Computed values

Q: What does r2SCAN give for SrZn₂O₃ (No. 71) (remark: without LO-TO splitting)?
A: The highest optical phonon frequency at Γ is 585 cm^-1.

Q: What does r2SCAN+rVV10 and PBEsol+U give for Zn₄MnTe₅ (No. 8) (remark: signs depend on the cell's orientation)?
A: The piezoelectric modulus e11 is -0.04 C/m², the piezoelectric modulus e12 is 0.03 C/m², the piezoelectric modulus e13 is 0.02 C/m², the piezoelectric modulus e15 is -0.01 C/m², the piezoelectric modulus e24 is 0.03 C/m² and the piezoelectric modulus e26 is 0.02 C/m².

Q: What does r2SCAN+U give for Sr₂MnTaO₆ (No. 12) (remark: has imaginary modes; without LO-TO splitting)?
A: The highest optical phonon frequency at Γ is 836 cm^-1.

Task: estimate the r2SCAN result for Cd₃SiO₅ (No. 129).
Answer: static dielectric constant κ 15.9